According to HISS, F substituting for O (F_{O}) in α-alumina (space group R3̄c, no. 167) (M_tot = 1 μ_B at q = 0, M_tot = 0 μ_B at q = -1) (remark: one charge is never the lowest (negative U); it has rearranged away from the named sites; one vibration describes it poorly; such values missed their lab check) has a Huang–Rhys factor on the q = 0 potential energy surface, starting from the q = -1 structure of 71, a ħΩ (charge 0, 0/-1 configuration coordinate) of 37 meV, a Huang–Rhys factor on the q = -1 potential energy surface, starting from the q = 0 structure of 49, a ħΩ (charge -1, 0/-1 configuration coordinate) of 39 meV and an emission FWHM at 0 K for hole capture in charge state -1 of 0.74 eV.

According to HSE06-D3(BJ)//r2SCAN+rVV10 with a ωB97M-V cluster correction, the reaction Sb(CH3)3(g) → Sb(CH3)2* + CH3* (dissociative adsorption) at the two atoms of one dimer (bare Si and bare Si) on otherwise H-passivated Si(001)-(2 × 1) surface (in-plane supercell area of 2.36 nm²) (remark: not checked against measurements) has an adsorption energy E_ads of the reactant (negative = exothermic) of -1.59 eV and a ΔE from reactants at infinite separation to product of -3.16 eV.

At the r2SCAN+rVV10//rev-vdW-DF2 level, the reaction Sc(Me-amd)3* → Sc(CH3NC(CH3)NCH2)(Me-amd)2* + H* on Al/Sc-terminated Al3Sc(111) precovered with 10.3 Sc per nm² (2.03 nm² cell, Me-amd: N,N'-dimethylacetamidinate) (remark: the same calculation in rev-vdW-DF2 missed its lab check on clean surfaces' barriers; the barrier may be too high, as the path starts above the reactants' lowest state; the surface itself rearranges; it binds differently on the clean surface) shows an E_TS(covered) − E_TS(clean), both relative to the gas phase of -4.92 eV.

At the r2SCAN+rVV10 level, Gd–Si co-doped polar o-phase Hf₀.₅Zr₀.₅O₂ (Pca2_1) with Gd on 6.25% and Si on 3.12% of cation sites, compensated by vacancies on 1.56% of O sites (fully relaxed, single Zr₁₅Hf₁₄Gd₂SiO₆₃ SQS) shows a crystal density of 7.991 g cm⁻³ and an effective infrared-active mode frequency of 290 cm^-1.

According to r²SCAN, Li substituting for Ga (Li_{Ga}) in α-gallium oxide (space group R3̄c, no. 167) (remark: the spin is unsure) has a N_unpaired (q = +2) of 2, a N_unpaired (q = 0) of 0.0, a N_unpaired (q = -1) of 1, a N_unpaired (q = -2) of 0.0 and a Li site-projected magnetic moment inside the PAW augmentation sphere, defect charge +2 of 0.01 μ_B.

At the r2SCAN+rVV10 level, the band of the bend of OH bonded to Si (mixed with the motion of the slab's own bonds; the lower in wavenumber of 2 such; one mode per cell) at the reacting site after the step O-HfCl3* + MeNH2 → O-HfCl2(NHMe)* + HCl (earlier: HfCl4 binds at O-H and loses Cl as HCl) on alpha-cristobalite SiO₂ (101) surface carrying 4.9 × 10¹⁴ single silanols/cm² (in-plane cell area of 1.6 nm²) (remark: the product may have lower forms; less sure, as it couples to atoms that were held) shows a share of the assigned vibration in the band of 71 %.

According to B2GP-PLYP-D3(BJ)//ωB97X-D3(BJ), the gas-phase dissociative ionization e⁻ + Se(tBu)2 → Se(tBu) + tBu⁺ + 2 e⁻ (remark: not checked against measurements) has a thermochemical threshold E_th(0 K) of 9.06 eV.

At the HSE06 on r2SCAN geometries level, an O atom (neighbours Ga at 1.79 Å (which has 4 O), Ga at 1.85 Å (3 O), Zn at 1.95 Å (4 O); 3.06 Å from the defect) at an O vacancy holding one H (charge 0; as H on metal; the missing O was bonded to 1 Ga and 2 Zn; nearest metals Zn at 1.8 Å, Ga at 1.9 Å, Zn at 2.0 Å, Zn at 2.7 Å and Zn at 3.3 Å) in amorphous InGaZnO4 (remark: not checked against measurements; a learned potential made the glass; it may ionize in a larger cell; this form is never the stable one in HSE06) shows an isotropic component of the ¹⁷O hyperfine tensor of -83.2 MHz, a principal ¹⁷O hyperfine coupling constant of smallest magnitude of -75.1 MHz, an oxygen-17 principal hyperfine parameter A of intermediate magnitude of -75.7 MHz and an oxygen-17 principal hyperfine parameter A of largest magnitude of -98.7 MHz.

At the PBEsol on rescaled r2SCAN geometries level, a free-standing [100] NW (diameter 0.98 nm) of rhodium (space group Fm3̄m, no. 225) (21 atoms per unit cell, T = 300 K, transport along the wire axis) (remark: not checked against measurements; functionals differ widely on its moments) shows a ballistic conductance G_b with E_F shifted by -0.2 eV of 11.6 G₀ and a ballistic conductance G_b with E_F shifted by +0.2 eV of 12.4 G₀.

According to LAK on r2SCAN geometries, an O atom (bonded to 2 Ga and 1 Zn; 3.91 Å from the defect) at an O vacancy holding two H (charge +2; as one H on metal and a hydroxyl; the missing O was bonded to 1 Ga and 2 Zn; nearest metals Ga at 1.7 Å, Zn at 2.1 Å, Zn at 2.1 Å, Zn at 2.9 Å and Zn at 3.8 Å) in amorphous Ga-Zn oxide (Ga:Zn = 1:1) (remark: such values missed their lab check; a learned potential made the glass) has a ¹⁷O NMR quadrupolar coupling parameter C_Q of 4.96 MHz.

At the TASK level, O_i near the Al₂O₃/In₀.₅Ga₀.₅As(001) interface with As termination (2.9 Å into the amorphous Al2O3 from interface 1, the upper As-terminated (001) face of In0.5Ga0.5As against Al2O3, bonded to 3 Al at charge -2) (remark: one site in one model; shallow levels aren't counted; includes a wider rearrangement of the stack; the defect moves or rebonds away from this site) shows a charge state stable throughout the band gap of In₀.₅Ga₀.₅As of -2 e.

According to PBEsol ΔSCF on r2SCAN+rVV10 geometries, an F atom (in C4F5; bonded to C; F-C 1.36 Å; one of 3 alike) of reacted hexafluorobutadiene (split into F (on Hf) and C4F5 (on O)) on hydroxylated (1̄11) surface of monoclinic HfO₂ (2.3 terminal OH/nm², 2.3 bridging OH/nm², 2.3 H₂O/nm²) (coverage 0.76 × 10¹⁴ cm⁻²) (remark: its lab check passed, but had no case like this; other products may be lower) has a binding energy E_b of the fluorine 1s level with respect to the vacuum level of the surface without adsorbates (calibrated to one measured line) of 691.67 eV.

At the r2SCAN+rVV10 on rev-vdW-DF2 geometries level, an ordered monolayer of the phosphonic acid C10H6F17O3P (R-PO(OH)2 → RPO3H* + ½ H2, R = 1H,1H,2H,2H-perfluorodecyl) on clean Ru(0001) (remark: not checked against measurements; a small difference, which magnifies errors) shows an incremental reaction energy per added molecule (2.27 → 2.65 nm⁻², negative if exothermic) of -4.2 eV and an incremental reaction energy per added molecule (2.65 → 3.17 nm⁻², negative if exothermic) of -4.2 eV.

According to r²SCAN, V_N defect in the interface region of HfO₂ on GaN(0001) (1.5 Å inside GaN from its Ga-polar (0001) interface with HfO₂ (interface 1), bonded to 4 Ga) (remark: one site in one model; the defect moves or rebonds away from this site; includes a wider rearrangement of the stack; the same calculation in HSE06 missed its lab check) has a spacing of the (q/q−1) and (q+1/q) charge transition levels, U_eff = ε(q/q−1) − ε(q+1/q), at q = +1 of 3.13 eV and a spacing of the (q/q−1) and (q+1/q) charge transition levels, U_eff = ε(q/q−1) − ε(q+1/q), at q = 0 of -2.01 eV.

At the r²SCAN level, a Ga atom (bonded to 4 O; 1.74 Å from the defect) at an O vacancy with one H 3.4 Å away (charge +1; as H on metal; the missing O was bonded to 2 Ga and 1 Zn; the metals nearest to the vacant site are Ga at 1.7 Å, Ga at 2.0 Å, Zn at 2.1 Å, Ga at 3.3 Å and Zn at 3.4 Å) in amorphous gallium zinc oxide with an atomic Ga:Zn ratio of 2:1 (remark: such values missed their lab check; a learned potential made the glass) shows a NQCC C_Q for Ga-71 of -21.3 MHz and a η_Q of 0.70.

According to HSE06 on r2SCAN geometries, F-43m GaAs with [Zr_Ga] = 1.4×10²¹ cm⁻³ (6.25% of Ga sites) (neutral dopants arranged periodically, fixed undoped r2SCAN cell, without spin-orbit interaction) (remark: not checked against measurements) has a calculated E_g (undoped host) of 1.300 eV and a calculated doping-induced change in the separation of the host-like conduction and valence band edges of 0.343 eV.